DFT results

MgIn2S4 in I-42m, No. 121 / r²SCAN+D3(BJ) (remark: doubtful: it includes the strain energy of another functional's geometry) / enthalpy of formation: -1.07 eV atom⁻¹
La2Ti4PdRh3 in Amm2, No. 38 / PBEsol (remark: doubtful: it relaxed to a cell whose proportions differ from the given one's by over 8%) / enthalpy of formation: -0.58 eV atom⁻¹
BaAl2AgSi in I4mm, No. 107 / HSE06 / enthalpy of formation: -0.32 eV atom⁻¹
Ag2HgSiS4 in Pmn21, No. 31 / PBEsol / enthalpy of formation: -0.37 eV atom⁻¹
Hf5Ni in P4/mmm / HSE06 / enthalpy of formation: -0.07 eV atom⁻¹
AgIn4Sb in C2/m, No. 12 / TM (remark: doubtful: it includes the strain energy of another functional's geometry) / enthalpy of formation: 0.06 eV atom⁻¹
Ni2CuSn in I4/mmm, No. 139 / vdW-DF-cx (remark: doubtful: it includes the strain energy of another functional's geometry) / enthalpy of formation: -0.10 eV atom⁻¹
Ba3MoSe6 in C2/m, No. 12 / PBEsol / enthalpy of formation: -1.17 eV atom⁻¹